Simulation summary

Within DFT-r2SCAN, B trapped at a vacancy in Ta [Im-3m] (vacancies in equilibrium, under 1 bar each of B2H6 and H2, if no compound forms) (remark: not checked against measurements; beyond the dilute limit, so only a formal value) is found to have a log10 of the solubility in B atoms per host atom (800 °C) of -0.9.
Interstitial B in WC [P-6m2] (under 1 bar each of B2H6 and H2, if no compound forms) was studied in PBEsol on rescaled r2SCAN geometries (remark: not checked against measurements; beyond the dilute limit, so only a formal value), where its log10 of the solubility in B atoms per host atom (400 °C) equals 0.1 and its log10 of the solubility in B atoms per host atom (800 °C) equals 1.9.